Computed values

At the transition-state theory with Eckart tunneling on ωB97M-V//ωB97X-D3(BJ) level, the gas-phase reaction SiBr3Cl + HCl → SiBr2Cl2 + HBr (remark: this method missed its lab check on rates) shows a log10 of the fraction of collisions leading to reaction at 100 °C (high-pressure limit) of -27.3, a log10 of the fraction of collisions leading to reaction at 200 °C (high-pressure limit) of -22.4, a log10 of the fraction of collisions leading to reaction at 300 °C (high-pressure limit) of -19.1 and a log10 of the fraction of collisions leading to reaction at 400 °C (high-pressure limit) of -16.8.